Simulation summary

Within PBEsol, TaNi2Al3 intermetallic (P4/mmm) is found to have a formation energy of -0.54 eV per atom.
C3H5NTe2 (P-1) was studied in r2SCAN+rVV10 (remark: doubtful), where its hole mass (harmonic mean over directions) equals 2.188 m_e.
Within HLE17, Cu (Fm-3m) (-1.5% uniaxial strain along [001]) is found to have a density of states within about 0.2 eV of the Fermi level of 0.250 states/eV per atom and a mean Fermi velocity of 13.15 10⁵ m/s.
the aluminum titanium oxide Al2Ti2O7 (C2/c) (at p = 3 GPa) was studied in TPSS (remark: doubtful), where its hole mass (harmonic mean over directions) equals 2.967 m_e.